transition-state theory with Eckart tunneling on ωB97M-V//ωB97X-D3(BJ) predicts that the SiHCl3 silylation of the tantalum precursor Ta((CH3)3CN)(N(CH3)2)3 in the gas phase, forming Ta((CH3)3CN)(N(CH3)2)2(SiCl3) and releasing HN(CH3)2 (remark: not checked against measurements; one step's saddle wasn't found in DFT) has a log10 of the high-pressure-limit rate constant (cm³ molecule⁻¹ s⁻¹) at 100 °C of -22.7, a log10 of the high-pressure-limit rate constant (cm³ molecule⁻¹ s⁻¹) at 200 °C of -21.1, a log10 of the high-pressure-limit rate constant (cm³ molecule⁻¹ s⁻¹) at 300 °C of -20.0 and a log10 of the high-pressure-limit rate constant (cm³ molecule⁻¹ s⁻¹) at 400 °C of -19.3.

transition-state theory with Eckart tunneling on PW6B95-D3(BJ)//ωB97X-D3(BJ) gives the gas-phase abstraction Ru(CH3)Cp(CO)2 + NH2 → Ru(CH2)Cp(CO)2 + NH3 (remark: not checked against measurements) a log10 of the high-pressure-limit rate constant (cm³ molecule⁻¹ s⁻¹) at 100 °C of -14.4, a log10 of the high-pressure-limit rate constant (cm³ molecule⁻¹ s⁻¹) at 200 °C of -14.2, a log10 of the high-pressure-limit rate constant (cm³ molecule⁻¹ s⁻¹) at 300 °C of -14.0 and a log10 of the high-pressure-limit rate constant (cm³ molecule⁻¹ s⁻¹) at 400 °C of -13.9.

transition-state theory with Eckart tunneling on PW6B95-D3(BJ)//ωB97X-D3(BJ) predicts that the gas-phase ligand exchange Ta(CH3)3Cl2 + Ga(CH3)3 → Ta(CH3)4Cl + Ga(CH3)2Cl (remark: not checked against measurements; a lower saddle may exist) has a log10 of the high-pressure-limit rate constant (cm³ molecule⁻¹ s⁻¹) at 100 °C of -17.4, a log10 of the high-pressure-limit rate constant (cm³ molecule⁻¹ s⁻¹) at 200 °C of -16.9, a log10 of the high-pressure-limit rate constant (cm³ molecule⁻¹ s⁻¹) at 300 °C of -16.6 and a log10 of the high-pressure-limit rate constant (cm³ molecule⁻¹ s⁻¹) at 400 °C of -16.3.

transition-state theory with Eckart tunneling on PBE0-D3(BJ)//ωB97X-D3(BJ) gives the gas-phase protolysis MoH2(EtCp)2 + HCOOH → MoH(EtCp)2(HCOO) + H2 (remark: the same calculation in ωB97M-V missed its lab check on rates) a log10 of the high-pressure-limit rate constant (cm³ molecule⁻¹ s⁻¹) at 100 °C of -34.2, a log10 of the high-pressure-limit rate constant (cm³ molecule⁻¹ s⁻¹) at 200 °C of -30.0, a log10 of the high-pressure-limit rate constant (cm³ molecule⁻¹ s⁻¹) at 300 °C of -27.3 and a log10 of the high-pressure-limit rate constant (cm³ molecule⁻¹ s⁻¹) at 400 °C of -25.3.